DFT results

Compound & Symmetry & System & Theory & Remark & Result \\
\hline
ordered HgS$_{0.5}$Se$_{0.5}$ & Cm, #8 & in the unit cell of Cd$_2$SSe & r2SCAN & - & mean NN distance 2.576 angstrom; Hg-site bond length averaged over the 4 nearest neighbours 2.604 angstrom \\
Au-Ag-Bi compound Au$_2$AgBi & P$\bar{6}$m2, #187 & in the unit cell of Au$_2$AgSn & PBEsol & doubtful & mean NN distance 2.720 angstrom \\
cobalt chromium iron oxide (Co$_2$CrFe$_3$O$_8$) & R$\bar{3}$m, #166 & under biaxial strain of +1.5% in the (0001) plane, other dimensions fixed & PBE & - & mean NN distance 1.955 angstrom; minimum first-shell distance around Fe 2.043 angstrom; longest Fe bond length in the first coordination shell 2.071 angstrom \\
Li4CaB2O6 & Pnnm & +3% biaxial strain in the (100) plane, other dimensions held & PBE & - & mean NN distance 1.665 angstrom; minimum first-shell distance around Ca 2.390 angstrom; longest Ca bond length in the first coordination shell 2.497 angstrom \\
barium strontium titanium oxide (BaSr$_2$Ti$_3$O$_9$) & P$\bar{3}$m1, #164 & under biaxial strain of +2.25% in the (0001) plane, other dimensions fixed & PBEsol & - & mean NN distance 2.147 angstrom; minimum first-shell distance around O 1.987 angstrom; longest O bond length in the first coordination shell 1.995 angstrom \\
Ti-Mo-Ru-Ir compound TiMoRu$_3$Ir$_3$ & P4mm, #99 & in the unit cell of TiMoRu$_3$Ni$_3$ & r2SCAN & - & mean NN distance 2.610 angstrom; Ir-site bond length averaged over the 12 nearest neighbours 2.639 angstrom \\
Mn-Fe-Ni compound MnFeNi$_2$ & Pmmm, #47 & under +1.2% shear between [010] and [001] & PBEsol & not the ground state & mean NN distance 2.442 angstrom; minimum first-shell distance around Fe 2.442 angstrom; longest Fe bond length in the first coordination shell 2.490 angstrom \\
HfN & F-43m & +2.4% biaxial strain in the (001) plane, other dimensions held & PBEsol & - & mean NN distance 2.141 angstrom; minimum first-shell distance around Hf 2.141 angstrom; longest Hf bond length in the first coordination shell 2.141 angstrom \\
A-type Eu$_2$O$_3$ & - & in the unit cell of Pr$_2$O$_3$ & PBEsol & - & mean NN distance 2.338 angstrom; Eu-site bond length averaged over the 7 nearest neighbours 2.430 angstrom \\
rutile VO$_2$ & P4$_2$/mnm, #136 & under +1.5% shear between [001] and [110] & PBE & - & mean NN distance 1.921 angstrom; minimum first-shell distance around V 1.917 angstrom; longest V bond length in the first coordination shell 1.946 angstrom \\
Fe2Co2Ni & R3m & on the lattice of Fe2Co2Pt & r2SCAN & - & mean NN distance 2.536 angstrom; Ni-site bond length averaged over the 12 nearest neighbours 2.602 angstrom \\
Bi$_2$Sb$_4$Se$_2$Te$_7$ & C2/m, #12 & +2.4% uniaxial deformation along [010], cell otherwise fixed & PBE+D3(BJ) & - & mean NN distance 3.012 angstrom; minimum first-shell distance around Sb 2.969 angstrom; longest Sb bond length in the first coordination shell 3.107 angstrom \\
Ti$_2$NbC$_2$N & I4mm, #107 & -4.5% uniaxial deformation along [100], cell otherwise fixed & PBEsol & - & mean NN distance 2.100 angstrom; minimum first-shell distance around N 2.104 angstrom; longest N bond length in the first coordination shell 2.218 angstrom \\
hafnium platinum nickel silicide (Hf$_2$PtNiSi$_2$) & P2$_1$/m, #11 & in the unit cell of Ti$_2$PtNiSi$_2$ & PBEsol & - & mean NN distance 2.401 angstrom; mean first-shell distance at the Hf site 2.829 angstrom \\
silver lithium copper telluride (AgLiCu$_2$Te$_2$) & P$\bar{3}$m1, #164 & in the unit cell of NaLiCu$_2$Te$_2$ & PBE & - & mean NN distance 2.765 angstrom; Ag-site bond length averaged over the 6 nearest neighbours 3.204 angstrom \\
Sc-Cu compound ScCu & Pm$\bar{3}$m, #221 & in the unit cell of YCu & PBEsol & - & mean NN distance 2.965 angstrom; Sc-site bond length averaged over the 8 nearest neighbours 2.965 angstrom \\